{"formula": "Hf4SnBN4", "sg": "#87", "xc": "RPA@r²SCAN", "formation energy [eV per atom]": -1.07}
{"formula": "monoclinic CaGe2O5", "xc": "r²SCAN0", "theoretical energy band gap [eV]": 5.72}
{"formula": "Ta9Ir", "sg": "#12", "xc": "PBEsol", "atomic volume [Å^3/atom]": 17.2}
{"formula": "Fe2PdAl2B2", "sg": "#65", "case": "-2.4% biaxial strain parallel to (001)", "xc": "HISS", "net magnetic moment μ [μB per atom]": 0.58}